Computed values

[HSE] Ti3MnS6 (space group R-3, No. 148): magnetic moment = 0.31 μB/atom
[GGA-PBEsol] FeAgO4 (space group I-4), -0.8% biaxial strain in the (100) plane: magnetic moment = 0.16 μB/atom
[r²SCAN] rhombohedral bismuth ferrite (space group R3c, No. 161), +4.5% shear strain between [1-100] and [0001]: magnetic moment = 0.00 μB/atom [measured: BiFeO3 (perovskite): saturation moment per atom 0.01 μB (in a saturating field, 5 K, weak ferromagnetism of canted antiferromagnet, epitaxial film, SQUID magnetometry)]
[GGA-PBEsol] Mn3Sn2 (space group Pnma, No. 62), -1.5% biaxial strain in the (001) plane: magnetic moment = 1.27 μB/atom
[rMS-RPBEl] V2Pt2S6TeSe (space group P1), spins ferromagnetic: magnetic moment = 0.17 μB/atom
[LDA] D019 MoCo3 (space group P63/mmc), +1% biaxial strain in the (0001) plane: magnetic moment = 0.02 μB/atom
[OFR2] Co3Ga (space group Pm-3m), +2% biaxial strain in the (001) plane: magnetic moment = 1.02 μB/atom
[r²SCAN] MgFe2O3 (space group Immm, No. 71), on the lattice of MgCu2O3: magnetic moment = 1.33 μB/atom
[GGA-PBEsol] K2MoOCl5 (space group I4mm), -2% uniaxial strain along [100]: magnetic moment = 0.11 μB/atom
[r²SCAN] Co21NiPt2 (space group Immm): magnetic moment = 1.71 μB/atom
[r2SCANh] BaOsF6 (space group R-3m, No. 166): magnetic moment = 0.25 μB/atom
[r2SCAN+D3(BJ)] VMoS2Se2 (space group R3m, No. 160), -1.6% biaxial strain in the (0001) plane: magnetic moment = 0.15 μB/atom